Cd2GeTe4 (I-4) by r2SCANh → calculated E_gap 1.42 eV